According to HSE06 on r2SCAN+rVV10 geometries, Al:HfO₂ in the antipolar Pbca phase, 12.5 cation% Al, with compensating V_O on 3.12% of O sites (epitaxially strained to the (111) plane of the polar phase at -2% biaxial strain, in its own lowest-energy orientation, single Hf₂₈Al₄O₆₂ SQS) (remark: not checked against measurements; a more distorted form of the stress-free polar phase is lower) has a HOMO offset relative to the polar Pca2_1 film, with levels aligned at the anions of 0.04 eV and a CBM relative to the polar Pca21 film's CBM, anion-aligned of 0.24 eV.
At the HSE06 on r2SCAN+rVV10 geometries level, Ba-doped m-Hf₀.₅Zr₀.₅O₂ (P21/c), 3.12 cat% Ba, with 1.56% compensating O vacancies (epitaxially strained to the (111) plane of the polar phase at +3% biaxial strain, in its own lowest-energy orientation, single Zr₁₆Hf₁₅BaO₆₃ SQS) (remark: not checked against measurements) shows a HOMO offset relative to the polar Pca2_1 film, with levels aligned at the anions of -0.03 eV and a CBM relative to the polar Pca21 film's CBM, anion-aligned of 0.02 eV.
At the HSE06 on r2SCAN+rVV10 geometries level, monoclinic (P21/c) HfO2 with Ti on 12.5% of the cation sites (clamped to the polar phase's (001) plane at +2% biaxial strain, in its own lowest orientation, one quasi-random Hf28Ti4O64 cell) (remark: not checked against measurements) shows a HOMO offset relative to the polar Pca2_1 film, with levels aligned at the anions of 0.13 eV and a CBM relative to the polar Pca21 film's CBM, anion-aligned of 0.08 eV.
According to HSE06 on r2SCAN+rVV10 geometries, polar orthorhombic (Pca21) ZrO₂ with Sc on 12.5% of the cation sites and compensating vacancies on 3.12% of the O sites (epitaxially strained to the (111) plane of the polar phase at 0% biaxial strain, in its own lowest-energy orientation, single Zr₂₈Sc₄O₆₂ SQS) (remark: not checked against measurements; the polar phase is strongly distorted; the best-oriented polar phase is strongly distorted) has a HOMO offset relative to the polar Pca2_1 film, with levels aligned at the anions of 0.00 eV and a CBM relative to the polar Pca21 film's CBM, anion-aligned of 0.00 eV.
At the HSE06 on r2SCAN+rVV10 geometries level, ZrO₂ + 6.25 at.% Ce (cation basis), orthorhombic Pbca, antipolar (epitaxially strained to the (111) plane of the polar phase at +1% biaxial strain, in its own lowest-energy orientation, single Zr₃₀Ce₂O₆₄ SQS) (remark: not checked against measurements) shows a HOMO offset relative to the polar Pca2_1 film, with levels aligned at the anions of -0.09 eV and a CBM relative to the polar Pca21 film's CBM, anion-aligned of -0.02 eV.
At the HSE06 on r2SCAN+rVV10 geometries level, P42/nmc-phase Hf₀.₅Zr₀.₅O₂ whose cation sites are 12.5% Ga and whose O sites are 3.12% vacant, the vacancies compensating the dopant (epitaxially strained to the (111) plane of the polar phase at 0% biaxial strain, in its own lowest-energy orientation, single Hf₁₄Zr₁₄Ga₄O₆₂ SQS) (remark: not checked against measurements; the tetragonal cell is distorted, and is tetragonal only on average) shows a HOMO offset relative to the polar Pca2_1 film, with levels aligned at the anions of -0.02 eV and a CBM relative to the polar Pca21 film's CBM, anion-aligned of -0.06 eV.
At the HSE06 on r2SCAN+rVV10 geometries level, Sc-doped m-HfO₂ (P21/c), 12.5 cat% Sc, with 3.12% compensating O vacancies (epitaxially strained to the (111) plane of the polar phase at +2% biaxial strain, in its own lowest-energy orientation, single Hf₂₈Sc₄O₆₂ SQS) (remark: not checked against measurements) shows a HOMO offset relative to the polar Pca2_1 film, with levels aligned at the anions of -0.20 eV and a CBM relative to the polar Pca21 film's CBM, anion-aligned of -0.22 eV.
According to HSE06 on r2SCAN+rVV10 geometries, polar orthorhombic (Pca21) Hf₀.₅Zr₀.₅O₂ with Lu on 6.25% of the cation sites and compensating vacancies on 1.56% of the O sites (epitaxially strained to the (001) plane of the polar phase at -2% biaxial strain, in its own lowest-energy orientation, single Hf₁₅Zr₁₅Lu₂O₆₃ SQS) (remark: not checked against measurements) has a HOMO offset relative to the polar Pca2_1 film, with levels aligned at the anions of -0.08 eV and a CBM relative to the polar Pca21 film's CBM, anion-aligned of -0.05 eV.
At the HSE06 on r2SCAN+rVV10 geometries level, La,Nb co-doped antipolar orthorhombic Pbca ZrO₂ with 6.25% La and 6.25% Nb on the cation sites (epitaxially strained to the (001) plane of the polar phase at -2% biaxial strain, in its own lowest-energy orientation, single Zr₂₈La₂Nb₂O₆₄ SQS) (remark: not checked against measurements) shows a HOMO offset relative to the polar Pca2_1 film, with levels aligned at the anions of -0.08 eV and a CBM relative to the polar Pca21 film's CBM, anion-aligned of -0.17 eV.
At the HSE06 on r2SCAN+rVV10 geometries level, Y:HfO₂ in the antipolar Pbca phase, 6.25 cation% Y, with compensating V_O on 1.56% of O sites (epitaxially strained to the (111) plane of the polar phase at +3% biaxial strain, in its own lowest-energy orientation, single Hf₃₀Y₂O₆₃ SQS) (remark: not checked against measurements) shows a HOMO offset relative to the polar Pca2_1 film, with levels aligned at the anions of -0.06 eV and a CBM relative to the polar Pca21 film's CBM, anion-aligned of 0.45 eV.
According to HSE06 on r2SCAN+rVV10 geometries, orthorhombic antipolar Hf₀.₅Zr₀.₅O₂ (space group No. 61, Pbca) containing uncompensated oxygen vacancies on 1.56% of the O sublattice (epitaxially strained to the (111) plane of the polar phase at 0% biaxial strain, in its own lowest-energy orientation, single Hf₁₆Zr₁₆O₆₃ SQS) (remark: not checked against measurements) has a HOMO offset relative to the polar Pca2_1 film, with levels aligned at the anions of -0.03 eV and a CBM relative to the polar Pca21 film's CBM, anion-aligned of -0.01 eV.
According to HSE06 on r2SCAN+rVV10 geometries, P42/nmc-phase ZrO₂ whose cation sites are 6.25% Ba and whose O sites are 3.12% vacant, the vacancies compensating the dopant (epitaxially strained to the (111) plane of the polar phase at 0% biaxial strain, in its own lowest-energy orientation, single Zr₃₀Ba₂O₆₂ SQS) (remark: not checked against measurements; the tetragonal cell is distorted, and is tetragonal only on average) has a HOMO offset relative to the polar Pca2_1 film, with levels aligned at the anions of 0.11 eV and a CBM relative to the polar Pca21 film's CBM, anion-aligned of 0.11 eV.
According to HSE06 on r2SCAN+rVV10 geometries, Lu:ZrO₂ in the antipolar Pbca phase, 6.25 cation% Lu, with compensating V_O on 1.56% of O sites (epitaxially strained to the (111) plane of the polar phase at 0% biaxial strain, in its own lowest-energy orientation, single Zr₃₀Lu₂O₆₃ SQS) (remark: not checked against measurements) has a HOMO offset relative to the polar Pca2_1 film, with levels aligned at the anions of -0.10 eV and a CBM relative to the polar Pca21 film's CBM, anion-aligned of -0.01 eV.